According to r²SCAN, an O atom (bonded to 2 In and 1 Ga; 2.61 Å from the defect) at an O vacancy holding two H (charge +2; as one H on metal and a hydroxyl; the missing O was bonded to 2 Ga; nearest metals Ga at 1.8 Å, Ga at 2.0 Å, Ga at 2.7 Å, In at 3.3 Å and In at 3.5 Å) in amorphous oxide of In and Ga in the atomic ratio 1:2 (remark: not checked against measurements; a learned potential made the glass; without the cell's charged background, about 0.2 eV higher per unit of positive charge; with the core hole its sign may differ) has an initial-state ΔBE(O 1s) vs. the O mean in the defect-free film of 0.00 eV and a defect-induced initial-state shift in the O 1s binding energy of the same atom of 0.34 eV. According to CCSD(T)//ωB97X-D3(BJ), the gas-phase ion-pair formation e⁻ + GaCl2(OiPr) → GaCl(OiPr)⁺ + Cl⁻ + e⁻ (remark: not checked against measurements) has a 0 K thermochemical threshold energy of 8.18 eV. At the transition-state theory with Eckart tunneling on PW6B95-D3(BJ)//ωB97X-D3(BJ) level, the gas-phase reaction MoOCl4 + SiH3OSiOSiH3 → MoO(SiCl(OSiH3)2)Cl3 (second reactant: a molecular model of a twofold Si, which is a silylene; surface modeled: silica) (remark: not checked against measurements; overstated, as the saddle lies below the reactants) shows a log10 rate constant (cm3 molecule-1 s-1, 100 °C, high-P limit) of -9.6, a log10 rate constant (cm3 molecule-1 s-1, 200 °C, high-P limit) of -9.6, a log10 rate constant (cm3 molecule-1 s-1, 300 °C, high-P limit) of -10.0 and a log10 rate constant (cm3 molecule-1 s-1, 400 °C, high-P limit) of -10.6. At the rev-vdW-DF2 level, Mn in place of one Ti atom 0.2 Å below the TiN(100) surface shows a z(Mn) − z(top atoms of clean surface) of -0.04 angstrom, a Mn displacement from the ideal lattice site of 0.13 angstrom, a shortest d(Mn–N) of 2.12 angstrom, a shortest d(Mn–Ti) of 2.98 angstrom, a Bader effective charge of Mn of 1.24 e and a shift in the total slab moment of 3.8 μ_B. According to DD-r²SCAN, interstitial hydrogen in cubic BN (F-43m, cubic) (total magnetization (μB): 0 for q = +1, 1 for q = 0) (remark: such barriers missed their lab check, and real ones can be far lower) has a Marcus electron-capture barrier, q = +1 of 0.55 eV. At the r²SCAN level, Si diffusion along the coincidence interface of W(001) with TiN(001) (8:9 supercell match, relative rotation 45°, with the strain (-0.2% and -0.2%) applied to TiN) (remark: this method missed its lab check; an idealized interface) shows a migration energy of the Si–vacancy pair on W sites along [010] of 3.02 eV, a migration energy of the Si–vacancy pair on W sites along [-100] of 3.02 eV, an energy barrier for Si interstitial or interstitialcy migration along [010] of 3.57 eV and an energy barrier for Si interstitial or interstitialcy migration along [-100] of 3.46 eV. According to G0W0@ωB97X-D3(BJ)//ωB97X-D3(BJ), gaseous InBrI (name: bromoiodoindium) (remark: not checked against measurements) has a binding energy of occupied level 1 counted down from the HOMO, degenerate levels counted once of 8.5 eV, a binding energy of occupied level 2 counted down from the HOMO, degenerate levels counted once of 10.0 eV, a binding energy of occupied level 3 counted down from the HOMO, degenerate levels counted once of 10.8 eV, a binding energy of occupied level 4 counted down from the HOMO, degenerate levels counted once of 10.9 eV, a binding energy of occupied level 5 counted down from the HOMO, degenerate levels counted once of 11.6 eV and a binding energy of occupied level 6 counted down from the HOMO, degenerate levels counted once of 13.4 eV. At the ωB97X-D3(BJ) level, the bimolecular gas-phase addition [Ta((CH3)3CN)(N(CH3)2)3] + Si2H6 → [Ta(SiH3NC(CH3)3)(N(CH3)2)3(SiH3)] shows a q_Hirshfeld(Ta) in the first reactant of 0.67 e, a r_Si–Si (reacting bond, reactant 2) of 2.33 angstrom, a bond order (Mayer) of the second reactant's Si-Si bond involved in the reaction of 0.95 and a Hirshfeld atomic charge of Si at the reaction center in reactant 2 of 0.2 e. At the optB88-vdW//rev-vdW-DF2 level, AlHCl adsorbed on Al/Cu-terminated θ-CuAl2(101) (remark: the same calculation in rev-vdW-DF2 missed its lab check) shows a formation energy referenced to solid aluminum and HCl gas of -1.74 eV. According to r²SCAN+rVV10, EtSH adsorbed on bare rutile GeO2(110) (not dissociated, surface concentration 0.93E14 cm-2) has a shortest interfacial S-Ge bond, adsorbate S to substrate Ge of 2.45 angstrom, a shortest H-bond distance r(H···O), adsorbate S-H donor of 1.99 angstrom and a largest-magnitude change in S-H bond length on adsorption (signed) of 0.024 angstrom. According to DD-RSH-CAM, gadolinium substituting for hafnium in tetragonal HfSiO4 (I4_1/amd, tetragonal) (remark: a lower state may be missing; a further charge may be stable; this method missed its lab check) has a lowest stable net charge of -1 e. At the ωB97M-V/SMD//B3LYP-D4 level, the third transition state in the aqueous cleavage of the Si-O bond of Si(OH)3-OH by HF (6 further explicit waters, etchant at 1 mol/L, associative path; at this point: Si-O breaks) shows a Wiberg bond index of the Si–O bond to the leaving group of 0.26, a net atomic charge of the silicon centre from intrinsic atomic orbitals of 1.94 e and an IAO charge on the leaving O of -0.75 e. At the HSE06 on r²SCAN geometries level, an O atom (bonded to 2 In and 1 Ga; to 3 In without the defect; 3.13 Å from the defect) at an O vacancy holding two H (charge 0; as two H on metals; the missing O was bonded to 2 In and 1 Ga; nearest metals Ga at 1.9 Å, In at 2.0 Å, In at 2.1 Å, In at 3.4 Å and In at 3.8 Å) in amorphous oxide of In and Ga in the atomic ratio 2:1 (remark: such values missed their lab check; a learned potential made the glass; the structure isn't a minimum in HSE06; includes a lasting rearrangement of the glass) shows a ¹⁷O quadrupole coupling constant (C_Q) of 4.12 MHz. According to LAK on r²SCAN geometries, Mo-substituted cubic SrTiO3 (Pm-3m) ([Mo] = 2.1×10²¹ cm⁻³, 12.5% of Ti sites) (periodic dopants in the neutral charge state, lattice vectors of the r2SCAN-relaxed undoped host, spin-orbit effects omitted) (remark: not checked against measurements; its carriers are neither clearly free nor bound) has a calculated mean height above the valence band edge of the majority-spin impurity band in the forbidden gap of 2.23 eV, a calculated E_bottom(in-gap impurity band, majority spin) − EV of 1.75 eV, a calculated E_top − E_VBM of the majority-spin in-gap impurity band of 2.47 eV, an occupation of the spin-up (majority) impurity band in the bandgap of 67 %, a Mo character of the majority-spin in-gap impurity band of 61 % and an in-gap IB weight on the NN atoms of Mo (majority spin, ↑) of 16 %. At the DD-PBE0 level, interstitial H in amorphous In-Ga-Zn oxide (In:Ga:Zn = 5:1:3) (168-atom sample no. 5, Fermi level at the conduction band minimum, against ½H2) (remark: a learned potential made the glass; the activation energy is too high, to judge by measurements) shows a formation plus migration energy for long-range diffusion, from the lowest-energy site, charge state +1 of 0.27 eV. At the PBEsol ΔSCF on HSE06 geometries level, an O atom (bonded to 4 Hf at 2.10 to 2.38 Å; 2.7 Å from the defect's centre; 4.2 Å into the amorphous HfO2 from the SiO2/HfO2 interface nearest the channel's lower face) at an O vacancy (charge 0; 4.8 Å into the amorphous HfO2 from the SiO2/HfO2 interface nearest the channel's upper face) in a stack of (110) silicon with HfO2 over an interlayer of SiO2 (remark: atoms' shifts narrowly missed their lab check; one small model of the interface; includes this model's interface dipole; not converged with the cell's size) shows an O 1s binding energy shift with respect to the average peak position within the amorphous SiO2 on top of the channel without the defect of -1.33 eV and an initial-state ΔEB of O 1s relative to the mean line in amorphous SiO2 on the channel's upper surface without the defect of 0.03 eV. According to PBEsol ΔSCF on r²SCAN+rVV10 geometries, a surface W atom (bonded to 2 O and 10 W, and to Cl of the adsorbate; 1.1 Å below the adsorbate-free surface's top heavy atom; one of 2 alike) beside the adsorbed product of the step HfCl4 → HfCl3* + Cl* on (110) surface of tungsten with a 2×1 superstructure of oxygen in threefold hollows at half-monolayer coverage (0.88 nm⁻² coverage) (remark: its lab check passed, but had no case like this; the product may have lower forms) has a BE(W 4f7/2) relative to the Fermi edge with single-line experimental calibration of 31.76 eV and a W 4f7/2 relative binding energy (substrate line set to zero) of 0.37 eV. At the r²SCAN on r²SCAN+rVV10 geometries level, an O atom (bonded to C; accepting 3 H bonds from O) of intact adsorbed hexafluoroacetylacetone (enol) on hydroxylated (0001) slab of hexagonal La2O3 (OH coverage: 10.0 nm⁻²) (0.83 nm⁻² coverage) (remark: one of several forms of this termination; the surface is metastable, as it has a lower form; a bond of the surface opens) shows a Bader charge on O in the ground state of -1.25 e. According to transition-state theory on RPBE with r²SCAN+rVV10's prefactor, a single Co adatom on two layers of pseudomorphic Mo on Ta(110) (remark: not checked against measurements; the added element's arrangement is assumed) has an adatom hop rate per path along the easy diffusion direction at 25 °C of 210000 s⁻¹, an adatom hop rate per path along the easy diffusion direction at 100 °C of 5.4e+06 s⁻¹, an adatom hop rate per path along the easy diffusion direction at 250 °C of 2.2e+08 s⁻¹ and an adatom hop rate per path along the easy diffusion direction at 400 °C of 1.7e+09 s⁻¹. According to RPBE//r²SCAN+rVV10, the reaction O(g) → O(surface) on Cl-passivated Ge(100)-(2×1), one Cl per dimer atom, with 1.6 O per nm² adsorbed (1.28 nm^2 surface supercell) (remark: r2SCAN+rVV10 missed its lab check on metals; a rebuilt layer, which a real surface needn't reach) has a mean differential reaction energy over the range from zero to this coverage of -4.75 eV. At the r²SCAN level, a Ga atom (bonded to 4 O; 3.56 Å from the defect) at an O vacancy (charge +2; the missing O was bonded to 1 In and 2 Ga; nearest metals Ga at 1.9 Å, In at 2.0 Å, Ga at 2.2 Å, In at 2.9 Å and Ga at 3.6 Å) in amorphous phase of In-Ga-Zn-O with 2:3:1 cation stoichiometry (remark: not checked against measurements; a learned potential made the glass; includes a lasting rearrangement of the glass; without the cell's charged background, about 0.2 eV higher per unit of positive charge; with the core hole its sign may differ) shows an initial-state ΔBE(Ga 1s) vs. the Ga mean in the defect-free film of -0.12 eV and a defect-induced initial-state shift in the Ga 1s binding energy of the same atom of -0.08 eV. At the r²SCAN-D4/SMD//B3LYP-D4 level, the GeH3-SiH3 + OH⁻ + N(CH3)4⁺ reaction (aqueous, Ge-Si cleavage, SiGe cluster model) (direct reaction with 1 M pre-associated etchant without forming an adduct, 3 extra explicit solvent waters) (remark: this method missed its lab check) shows a Gibbs free energy of the reactant complex relative to the separated reactants at 25 °C of 28.0 kJ mol⁻¹, a relative Gibbs free energy of TS1 (Ge-O bond making, Ge-Si bond breaking, 25 °C, separated reactants = 0) of 109.9 kJ mol⁻¹, a Gibbs free energy of the intermediate (bond cleaved, new group on the central atom) relative to the separated reactants at 25 °C of 99.8 kJ mol⁻¹, a free energy of the hydrogen-transfer transition state TS2 with respect to the isolated reactants at 25 °C of 99.0 kJ mol⁻¹ and a Gibbs free energy change from the separated reactants to the product complex at 25 °C of 20.0 kJ mol⁻¹. According to r²SCAN, gallium diffusion via vacancies in trigonal Nb2N (P-31m, trigonal) (occupying the Nb lattice site, associated with a missing Nb atom) (remark: this method missed its lab check) has an extrinsic diffusion activation energy (fixed vacancy concentration) of 2.73 eV. At the ωB97M-V/SMD//B3LYP-D4 level, the aqueous cleavage of the Si-C bond of Si(OH)F2-CH3 (a cluster model of a low-k organosilicate) by NH2O⁻ (3 further explicit waters, etchant at 1 mol/L, associative path) (remark: this method missed its lab check) shows a ΔEel(separated reactants → reactant complex) of -91.4 kJ mol⁻¹, an electronic energy of the first transition state relative to the separated reactants (2 Si-O bonds form and H transfer) of 0.6 kJ/mol, an electronic energy change on forming the intermediate adduct from the isolated reactants of -56.2 kJ mol⁻¹, an electronic energy ΔEel of the second TS (H transfer with rupture of the Si–C bond) referenced to the infinitely separated reactants of 21.9 kJ mol⁻¹ and an electronic energy of the product complex relative to the isolated reactants of -189.9 kJ mol⁻¹.